Simulation summary

Crystal; Symmetry; Method; Electronic density of states near the Fermi level (within about 0.4 eV) [states/eV per atom]
Sr2Ti2As2OF2; I4/mmm, no. 139; PBEsol; 0.374